Relaxed structures from a DFT study of interstitial O near the interface of monoclinic HfO2(001) on amorphous SiO2

They can include metastable forms and reference structures, such as a clean host or a free molecule. Learned potentials proposed many of the starting structures, and made any amorphous part.

A periodic cell (Hf100O357Si78, charge -2), relaxed in HSE06:
535
Lattice="11.5873 11.5557 0 -11.3424 11.5557 0 0 0 26.6217" pbc="T T T"
O -0.962 1.854 0.111
O 0.528 4.099 0.062
O 2.842 8.636 0.112
O -3.537 8.849 0.097
O -8.011 11.338 0.095
O 3.443 11.302 0.061
O -0.827 13.408 0.148
O 0.826 15.6 0.089
O 3.019 20.218 0.088
O 1.115 6.748 0.198
O 7.958 9.079 0.155
O -5.22 15.706 0.339
O 6.295 15.694 0.313
O -3.374 18.074 0.333
O 1.369 18.321 0.294
O -1.837 5.319 0.515
O 0.567 9.329 0.524
O 2.945 13.823 0.541
O -8.566 13.865 0.522
O 0.717 20.874 0.51
Hf 5.704 11.311 0.645
O -3.882 11.825 0.637
O 7.562 11.859 0.611
O -1.585 16.586 0.573
Hf -5.771 11.427 0.685
O -6.047 7.025 0.783
Hf 3.431 6.761 1.027
O 5.308 6.99 0.961
Hf -1.484 9.053 0.977
Hf 3.614 18.318 0.974
Hf -1.365 20.543 0.953
Hf 0.787 2.241 1.229
Hf 0.936 13.803 1.238
Hf -3.704 4.486 1.261
Hf -3.608 16.188 1.262
Hf 9.243 12.334 1.395
Hf -2.236 12.423 1.438
Hf 4.857 14.719 1.391
Hf -6.598 14.768 1.413
Hf -9.058 10.104 1.545
Hf 0.103 5.595 1.59
Hf 6.94 7.809 1.557
Hf 2.412 10.108 1.557
Hf 0.225 17.113 1.562
Hf -4.664 7.994 1.661
O 3.543 4.851 1.776
O 5.882 9.655 1.822
O -10.147 11.878 1.782
O 1.326 11.87 1.788
O 8.452 14.247 1.825
O 3.758 16.436 1.773
O -5.617 9.739 1.887
O -3.055 14.275 1.856
O -0.857 7.368 2.003
O -0.726 18.875 2.023
O -1.348 10.72 2.408
O 10.124 10.702 2.419
O -5.882 12.994 2.376
O 5.613 13.015 2.386
O -3.723 6.182 2.46
O 0.885 3.79 2.554
O -8.179 8.367 2.571
O 3.261 8.371 2.59
O 1.037 15.329 2.576
O -0.638 1.75 2.745
O 8.622 8.641 2.733
O -2.861 8.69 2.719
O 3.899 10.963 2.74
O -3.573 17.625 2.749
O 1.688 6.292 2.794
O -7.617 10.963 2.795
O -0.509 13.311 2.763
O 6.443 15.583 2.835
O 1.839 17.822 2.831
O -5.115 15.581 2.861
O -1.155 5.127 3.233
O 3.667 14.391 3.236
O 1.242 9.745 3.276
O -3.203 12.136 3.311
O 8.267 12.111 3.281
O -7.82 14.397 3.269
O -0.946 16.691 3.313
O 1.372 21.292 3.27
O -5.569 7.591 3.499
O 5.954 7.568 3.511
Hf -11.132 11.55 3.647
Hf 2.618 4.61 3.693
Hf -1.982 6.988 3.703
Hf 4.914 9.298 3.667
Hf -6.631 9.352 3.741
Hf 0.337 11.56 3.651
Hf 7.268 13.833 3.676
Hf -4.189 13.892 3.676
Hf 2.749 16.165 3.692
Hf -1.845 18.514 3.74
Hf -7.366 12.607 4.036
Hf 4.111 12.584 4.018
Hf 1.78 7.946 4.131
Hf -2.802 10.32 4.091
Hf 8.68 10.283 4.077
Hf 1.895 19.482 4.123
Hf -0.614 3.352 4.154
Hf -5.149 5.695 4.17
Hf -0.475 14.914 4.174
Hf -5.021 17.246 4.239
O 6.674 10.052 4.443
O -9.409 12.337 4.425
O 2.071 12.336 4.413
O -2.612 3.04 4.516
O 4.299 5.408 4.491
O -4.812 10.045 4.46
O -2.481 14.615 4.539
O 4.449 16.948 4.489
O -0.242 7.569 4.56
O -0.097 19.129 4.587
O -5.481 12.881 5.049
O 5.993 12.87 5.045
O 1.295 3.631 5.111
O -3.251 5.936 5.119
O 10.555 10.55 5.057
O -0.923 10.552 5.051
O 1.442 15.188 5.124
O -7.816 8.246 5.162
O 3.652 8.238 5.158
O -0.319 1.47 5.34
O 4.394 10.701 5.322
O -3.098 17.491 5.25
O 2.041 6.08 5.412
O -2.515 8.387 5.373
O -7.086 10.717 5.356
O -0.178 13.011 5.352
O -4.727 15.336 5.417
O 6.724 15.338 5.393
O 2.192 17.63 5.431
O -2.38 19.947 5.392
O 1.368 8.979 5.92
O -3.18 11.297 5.938
O 8.289 11.298 5.923
O -7.747 13.59 5.925
O 3.73 13.589 5.907
O 1.498 20.531 5.928
O -0.972 4.391 5.959
O -0.827 15.91 6.011
O -5.505 6.595 6.056
O 5.949 6.595 6.105
Hf 1.593 1.736 6.277
Hf -2.986 4.058 6.338
Hf -0.609 8.627 6.328
Hf -5.179 10.973 6.288
Hf 6.289 10.96 6.271
Hf 1.73 13.291 6.277
Hf -0.477 20.179 6.34
Hf 3.918 6.365 6.368
Hf -2.849 15.62 6.372
Hf 4.055 17.914 6.371
Hf -8.353 9.655 6.74
Hf 3.128 9.657 6.718
Hf -1.433 11.974 6.712
Hf 10.025 11.972 6.701
Hf -6.023 14.305 6.717
Hf 5.444 14.303 6.709
Hf 0.769 5.065 6.779
Hf -3.763 7.353 6.784
Hf 0.907 16.619 6.796
Hf -3.627 18.899 6.818
O 2.146 11.442 7.041
O 4.353 4.528 7.14
O -4.75 9.127 7.104
O 6.716 9.124 7.102
O -9.327 11.444 7.05
O 9.095 13.795 7.135
O 4.488 16.086 7.143
O -0.154 6.859 7.234
O -2.365 13.783 7.154
O -0.026 18.409 7.25
O -0.583 10.278 7.648
O 1.648 3.36 7.718
O -5.129 12.608 7.672
O 6.337 12.605 7.66
O 1.783 14.908 7.727
O -0.461 21.838 7.654
O -2.893 5.66 7.773
O -7.46 7.963 7.771
O 4.002 7.965 7.771
O -2.758 17.204 7.842
O -6.674 10.525 7.937
O 4.787 10.524 7.923
O 0.108 1.293 7.951
O 2.447 5.924 8.038
O -2.11 8.197 8.033
O 0.236 12.843 7.957
O -4.316 15.181 8.013
O 7.148 15.183 7.996
O -1.98 19.749 8.046
O 2.582 17.475 8.05
O 2.016 9.301 8.5
O -2.51 11.635 8.53
O 8.956 11.641 8.523
O -7.058 13.989 8.549
O 4.412 13.987 8.543
O 2.136 20.858 8.514
O -0.314 4.709 8.622
O -4.796 7.038 8.684
O 6.676 7.042 8.711
O -0.168 16.268 8.651
Hf -5.791 8.811 8.933
Hf 5.671 8.809 8.928
Hf -10.373 11.114 8.868
Hf 1.1 11.107 8.864
Hf -3.425 13.426 8.905
Hf 8.037 13.427 8.893
Hf 3.323 4.207 8.962
Hf 3.451 15.76 8.967
Hf -1.231 6.515 9.057
Hf -1.102 18.067 9.076
Hf -6.633 12.155 9.284
Hf 4.834 12.15 9.274
Hf 0.161 2.894 9.366
Hf -4.361 5.207 9.427
Hf 2.493 7.56 9.439
Hf -2.081 9.832 9.353
Hf 9.384 9.835 9.353
Hf 0.291 14.444 9.374
Hf 2.62 19.113 9.448
Hf -4.234 16.763 9.454
O -4.069 9.539 9.731
O 7.395 9.549 9.722
O -8.63 11.81 9.67
O 2.837 11.812 9.666
O -1.826 2.439 9.875
O 0.528 7.109 9.918
O -1.698 13.994 9.882
O -6.248 16.449 9.864
O 5.223 16.452 9.86
O 0.662 18.665 9.932
O -0.205 10.131 10.204
O -0.081 21.689 10.208
O 2.019 3.178 10.305
O -4.752 12.397 10.264
O 6.715 12.397 10.253
O 2.151 14.731 10.313
O -2.503 5.383 10.405
O -7.036 7.738 10.394
O 4.422 7.737 10.391
O 0.468 0.992 10.546
O -6.32 10.229 10.516
O 5.141 10.227 10.508
O -3.996 14.847 10.544
O 7.462 14.848 10.53
O -2.377 16.952 10.451
O 2.828 5.598 10.634
O 0.596 12.544 10.551
O 2.961 17.154 10.638
O -1.77 7.914 10.729
O -1.642 19.479 10.729
O 2.11 8.838 11.104
O 8.973 10.949 11.142
O -2.491 10.951 11.142
O -7.021 13.178 11.072
O 4.447 13.172 11.067
O 2.24 20.398 11.109
O -0.212 3.873 11.255
O -0.08 15.413 11.268
O -4.748 6.12 11.515
Hf -9.018 12.763 11.517
Hf 2.452 12.762 11.519
O -4.636 17.668 11.526
Hf -2.247 3.629 11.581
Hf 4.704 5.924 11.618
Hf -4.398 10.457 11.6
Hf 7.066 10.451 11.595
Hf -2.115 15.177 11.597
Hf 4.836 17.483 11.618
Hf 0.116 8.254 11.7
Hf 0.248 19.815 11.704
Hf -0.706 11.533 11.826
Hf 10.757 11.533 11.826
Hf -5.21 13.756 11.796
Hf 6.256 13.752 11.785
Hf -7.608 9.469 11.897
Hf 3.852 9.463 11.888
Hf 1.553 4.588 12.022
Hf 1.688 16.143 12.023
O 3.025 11.138 12.347
Hf -3.053 7.026 12.371
O 7.525 8.745 12.358
O -3.932 8.758 12.374
O -8.434 11.145 12.353
Hf -2.921 18.573 12.358
O -6.335 15.408 12.499
O 5.136 15.41 12.484
O 1.458 6.876 12.57
O 1.593 18.439 12.575
O -0.442 9.839 12.71
O -0.32 21.398 12.716
O 2.536 2.886 12.838
O -1.708 13.198 12.812
O 9.759 13.201 12.802
O 2.669 14.442 12.848
O -4.14 12.226 12.887
O 7.325 12.224 12.878
O -7.452 7.714 13.002
O 4.001 7.71 12.996
O 7.737 14.624 13.039
O -2.111 4.936 13.094
O -6.002 10.501 13.091
O 5.457 10.501 13.085
O -3.729 14.625 13.05
O -1.98 16.481 13.105
O -0.987 7.071 13.176
O -10.654 12.207 13.151
O 0.806 12.204 13.159
O -0.851 18.618 13.152
O 3.284 5.389 13.268
O 3.418 16.949 13.267
Si -7.354 14.65 13.536
Si 4.126 14.66 13.535
Si 2.714 6.88 13.581
O -6.566 13.148 13.6
O 4.905 13.154 13.598
Si 8.368 13.257 13.641
Si 2.847 18.44 13.586
O 0.477 4.781 13.653
Si -3.099 13.259 13.653
O 0.616 16.338 13.65
Si -0.874 5.583 13.934
Si -0.737 17.139 13.921
Si -6.313 11.604 14.232
Si 5.151 11.605 14.226
O -3.431 6.91 14.349
O 1.602 9.815 14.266
O -3.26 18.478 14.344
O 1.729 21.374 14.268
Si -10.644 11.274 14.458
Si 0.81 11.266 14.462
O 4.028 15.076 15.047
O 2.308 7.399 15.061
O -7.543 11.046 15.076
O -0.692 10.992 15.064
O 10.786 11.011 15.068
O 3.914 11.063 15.069
O -7.486 15.038 15.054
O 2.437 18.96 15.067
O -3.16 13.243 15.278
O 8.311 13.234 15.266
O -5.217 11.81 15.39
O 6.25 11.802 15.382
O -1.04 5.399 15.54
Si 1.619 8.79 15.53
O -0.9 16.963 15.521
Si 1.741 20.35 15.534
O -2.493 9.053 15.567
O 8.97 9.093 15.559
O 1.614 11.948 15.717
O -9.835 11.959 15.708
Si -3.282 7.631 15.759
Si -3.12 19.204 15.753
O 0.195 20.19 15.949
O 0.077 8.627 15.954
Si -1.114 9.738 16.01
Si -0.986 21.313 16.011
Si 7.005 12.936 16.23
Si -4.471 12.951 16.237
Si -8.572 11.126 16.297
Si 2.887 11.123 16.295
O -4.734 7.893 16.396
O 6.759 7.863 16.38
O -5.369 14.303 16.438
O 6.116 14.29 16.445
Si -6.769 15.139 16.481
Si 4.724 15.137 16.486
O 4.719 5.169 16.731
O -9.016 9.6 16.681
O 2.454 9.594 16.674
O 4.884 16.712 16.786
O -2.544 6.804 16.971
O -2.337 18.417 16.966
Si -1.269 5.825 17.078
Si -1.09 17.4 17.055
O -1.24 10.286 17.507
O 10.241 10.299 17.511
O -7.833 14.534 17.523
O 3.639 14.52 17.498
O 0.019 6.625 17.636
O 4.536 7.724 17.572
O -7.943 11.887 17.56
O 3.517 11.875 17.562
O 0.242 18.142 17.595
O -6.913 7.709 17.657
Si 6.053 8.302 17.745
O -4.156 12.34 17.698
O 7.325 12.317 17.686
Si 4.111 6.18 17.849
Si -5.406 8.322 17.782
O -5.171 9.907 17.896
O 6.307 9.884 17.874
Si 4.299 17.705 17.93
O 2.519 6.061 17.986
O -1.306 16.186 18.144
O 2.719 17.551 18.115
O -1.46 4.626 18.195
Si -8.28 13.249 18.375
Si 3.19 13.247 18.364
O 1.489 1.701 18.703
Si -4.444 11.092 18.722
Si 7.027 11.068 18.707
O 1.617 13.272 18.69
Si 1.145 6.386 18.755
Si 1.303 17.919 18.783
O 6.588 7.637 19.13
Si -1.406 10.576 19.069
Si 10.062 10.569 19.077
O 4.803 5.686 19.212
O -4.828 7.684 19.169
O 5.068 17.221 19.262
O -3.002 10.695 19.365
O 8.463 10.674 19.362
O -0.6 11.923 19.422
O 10.853 11.921 19.448
Si -0.656 15.913 19.635
Si -0.761 4.358 19.669
O 0.653 5.154 19.679
O 1.318 7.702 19.656
O -7.379 13.284 19.693
O 4.099 13.289 19.678
O 0.752 16.714 19.705
O 1.448 19.254 19.657
Si 0.5 13.019 19.84
Si 0.378 1.453 19.86
O -0.72 9.385 19.93
O -5.509 11.411 19.887
O 5.95 11.394 19.861
O -0.593 20.932 19.931
O -0.452 2.82 20.006
Si 6.035 6.379 19.985
O -0.342 14.377 19.98
Si -5.343 6.431 20.052
O -4.115 16.87 20.142
O -4.102 5.449 20.304
Si 0.723 8.918 20.511
O -9.646 10.111 20.463
O 1.819 10.12 20.452
Si 0.847 20.462 20.519
Si -6.529 12.359 20.698
Si 4.945 12.354 20.676
O -1.642 16.426 20.798
O -1.683 4.87 20.897
O -10.165 12.537 21.206
O 1.303 12.55 21.185
O 5.398 6.805 21.414
Si -3.12 16.593 21.394
Si -3.147 5.022 21.536
O -6.01 6.832 21.478
O 3.802 11.554 21.536
O -5.534 13.305 21.522
O 5.957 13.294 21.493
Si -9.267 11.222 21.596
Si 2.201 11.238 21.578
O -7.666 11.545 21.552
O -6.169 15.773 22.024
O 5.354 15.77 21.995
O 0.543 8.494 22.063
O -3.638 15.203 22.105
O 7.871 15.16 22.137
O 0.671 20.03 22.068
O -3.213 17.91 22.336
Si -5.121 14.594 22.385
Si 6.37 14.567 22.376
Si 5.022 5.742 22.575
Si 5.153 17.273 22.578
O -3.174 6.213 22.654
O -9.732 10.587 23.028
O 1.729 10.614 23.014
O 3.543 5.888 23.15
O 3.666 17.396 23.118
Si 0.741 9.358 23.417
Si 0.879 20.873 23.434
O -5.45 5.87 23.846
O -5.309 17.485 23.806
Si -3.841 18.149 23.84
O -0.689 9.87 23.93
O -5.277 14.045 23.907
O 6.187 14.021 23.892
Si -4.057 6.641 23.967
O -0.541 21.38 23.974
O -4.329 8.204 24.227
O 7.3 8.123 24.325
O 10.285 12.272 24.324
O 1.831 16.202 24.345
O -0.228 3.004 24.427
O 1.718 4.673 24.364
O -1.202 12.306 24.359
O -3.175 10.445 24.491
O 8.311 10.458 24.465
O -0.169 14.631 24.485
Si 3.221 5.197 24.589
O 1.314 8.436 24.606
O -7.808 13.014 24.594
O 3.658 12.988 24.584
Si 3.327 16.716 24.566
O 1.471 19.945 24.61
O -0.739 5.521 24.761
Si -1.651 10.812 24.808
Si 9.832 10.788 24.813
O -2.886 17.269 24.751
Si -6.526 14.009 24.914
Si 4.938 13.98 24.904
O 4.283 15.443 24.906
O -7.185 15.469 24.919
Si 0.341 4.374 25.075
Si 0.468 15.983 25.143
O -0.496 17.216 25.067
Si -0.36 1.629 25.217
Si -0.254 13.238 25.237
O -3.3 6.055 25.27
Si -4.182 9.443 25.285
Si 7.338 9.44 25.287
O 5.956 10.196 25.624
O -5.512 10.224 25.705
O -10.203 12.648 25.677
O 1.259 12.687 25.674
O 3.566 17.745 25.727
Si -1.771 6.239 25.771
O 3.41 6.211 25.765
O -1.329 7.748 26.003
Si -8.567 12.67 25.989
Si 2.897 12.651 25.98
Si -1.879 17.746 25.954
O -1.276 19.27 26.066
Si 1.346 8.232 26.204
Si 1.516 19.775 26.212
O -1.493 10.776 26.418
O 10.003 10.801 26.427
O -6.135 13.385 26.375
O 5.338 13.373 26.366
